First-principles data

[r2SCAN meta-GGA] Mg solute atom in the Σ9 (114)/[1-10] symmetric tilt GB of face-centred cubic Rh, substituting on the most open Rh site, one solute atom per 1.23 nm² (remark: this method missed its lab check): impurity segregation energy with respect to the substitutional position in bulk Rh (negative = attractive) = -0.66 eV
[r2SCAN with HSE06 band edges] GaAl7N8 (space group Cm, #8), Gd_Al center, an ordered alloy, on the 2a site with 4 N neighbours at a mean 1.90 Å: most positive stable charge state = 1 e, lowest stable defect charge state = 0.00 e
[DFT (PBEsol)] α-quartz SiO2(10-10) with 7.6 vicinal SiOH/nm², band of the O-H stretch of hydrogen-bonded OH bonded to Si (3 modes per cell) at the reacting site before the step O-H* + HfCl4 → O-HfCl3* + HCl, 1.3 nm² cell (remark: not checked against measurements): IR intensity per cell with the field normal to the surface = 2.4 km/mol
[HSE06 on r2SCAN geometries] amorphous mixed oxide of indium, gallium and zinc in the atomic proportions 3:2:1, O atom (bonded to 1 In, 1 Ga and 1 Zn; 3.22 Å from the defect) at interstitial H (charge -1; as a hydroxyl; nearest metals Ga at 2.4 Å, In at 2.7 Å, Ga at 2.8 Å, Ga at 3.0 Å and Ga at 3.0 Å) (remark: such values missed their lab check; a learned potential made the glass; metals trap two of the electrons, and in HSE06 such forms are almost never as stable as charge +1): NQCC C_Q for ¹⁷O = 5.32 MHz
[optB88-vdW//rev-vdW-DF2] the reaction SiCl3OCH(CH2N(CH3)2)(CH3)* → SiCl2OCH(CH2N(CH3)2)(CH3)* + Cl* on Ni/Si-terminated NiSi(010) (axes b < a < c) (remark: not checked against measurements; the surface itself rearranges): ΔE_rxn (species adsorbed separately) = -1.27 eV
[HSE06 hybrid DFT] alpha-Al2O3 (space group R-3c), Mg on Al's site next to N on O's site, charge 0, spin 1, about C1 symmetry, nucleus: O with 3 Al at 1.83 to 1.94 Å and 1 Mg at 2.07 Å, 2.7 Å from the atom with the most spin: ¹⁷O A-tensor eigenvalue of smallest magnitude = -0.90 MHz, ¹⁷O principal hyperfine coupling constant (middle by magnitude) = -0.93 MHz, principal component of A(¹⁷O) with the largest absolute value = -16.0 MHz, core-polarisation term of the isotropic ¹⁷O HFCC = 3.86 MHz
[rev-vdW-DF2] HCOOH* → CHOH* + O*, Ru(0001), 3.1 Me-amd nm⁻² precoverage, 1.59 nm² cell, Me-amd: N,N'-dimethylacetamidinate (remark: this method missed its lab check on clean surfaces' barriers; it binds differently on the clean surface; the clean surface's cell may differ in width): ΔΔE_TS (covered − clean, each vs. gas phase) = 0.62 eV
[RPBE on r2SCAN geometries] pentatitanium trisilicide (Ti5Si3) (space group P63/mcm, #193), Os dissolved, rich limits set by the pure elements or spontaneous vacancies, ignoring other compounds (remark: the same calculation in r2SCAN missed its lab check): activation energy for Ti-vacancy-mediated diffusion at equilibrium under Ti-rich conditions, referenced to the most stable site = 6.04 eV, Q (V_Ti mechanism, equilibrium, Si-rich, from the most stable site) = 4.32 eV
[HSE06 hybrid DFT] C on O's site with added H near the interface of amorphous Al2O3 on β-Ga2O3(-201), 0.8 Å into the β-Ga2O3 from interface 1 (remark: one site in one model; the passivant doesn't stay bonded at the defect; this method missed its lab check): (+1/-1) CTL referenced to the VBM of β-Ga2O3 = 2.81 eV
[B2GP-PLYP-D3(BJ)//ωB97X-D3(BJ)] gas-phase dissociative electron attachment e⁻ + TiCl4(NCMe) → TiCl3(NCMe)⁻ (rearranged) + Cl, NCMe: acetonitrile (remark: not checked against measurements): thermodynamic threshold (T = 0 K) = 0.88 eV
[r2SCAN on HSE06 geometries] monoclinic hafnium oxide, V_O–Sr_Hf, charge +1, spin 1/2, on the O site with 3 Hf at a mean 2.08 Å, about C1 symmetry, nucleus: Sr with 7 O at 2.29 to 3.08 Å, part of the defect, 2.34 Å from the atom with the most spin (remark: this charge is never the stable one; the isotropic part lacks core polarization): isotropic hyperfine interaction constant A_iso for ⁸⁷Sr = -11.0 MHz, ⁸⁷Sr anisotropic hyperfine coupling b (A∥ = a + 2b) = -4.38 MHz
[r2SCAN meta-GGA] amorphous ternary oxide containing gallium and zinc in a mole ratio of 2 to 1, Ga atom (bonded to 4 O; 3.73 Å from the defect) (the lower in shift of 2 such) at an O vacancy holding one H (charge -1; as H on metal; the missing O was bonded to 3 Ga; nearest metals Ga at 1.6 Å, Ga at 1.7 Å, Ga at 2.2 Å, Zn at 3.3 Å and Ga at 3.5 Å) (remark: not checked against measurements; a learned potential made the glass; metals trap two of the electrons; without the cell's charged background, about 0.2 eV higher per unit of positive charge; with the core hole its sign may differ): initial-state Ga 1s core-level shift (CLS) from the mean Ga binding energy in the defect-free film = -0.14 eV, Ga 1s binding energy shift in the initial-state approximation, relative to the same atom without the defect = -0.10 eV
[optB88-vdW//rev-vdW-DF2] reaction HfCpCl2* → HfCl2* + (Cp)* on Hf/N-terminated HfN(100) (remark: this method puts whole depositions too far uphill): ΔE_rxn (species adsorbed separately) = 0.25 eV
[DFT (PBEsol)] bare Ir(111), band of the symmetric Ir-O stretch of O bonded to three Ir (one mode per cell) at the reacting site after the step RuO4 → RuO3* + O*, 1.0 nm² cell (remark: the product may have lower forms): average length of the stretching bonds = 2.043 angstrom
[DLPNO-CCSD(T)/CBS//B3LYP-D4 plus ωB97M-V/SMD solvation] the aqueous cleavage of the Si-Si bond of Si(SiH3)(OH)2-SiH3 (a cluster model of silicon) by OH⁻, 2 further explicit waters, etchant at 1 mol/L, associative path (remark: this method missed its lab check): ΔG‡ at 25 °C (maximum rise in G from the reactants or any prior minimum) = 52.6 kJ/mol, common logarithm of the transition-state theory (TST) rate per bond per second in 1 molar etchant at 25 °C = 3.6
[DD-PBE0 on HSE06 geometries] 3C-silicon carbide (space group F-43m, #216), Ru_Si center, 3C polytype, charge +1, spin 1/2, about D2d symmetry: sum of C atomic spin populations = 0.18 electrons, sum of Ru atomic spin populations = 0.67 electrons, sum of Si atomic spin populations = 0.15 electrons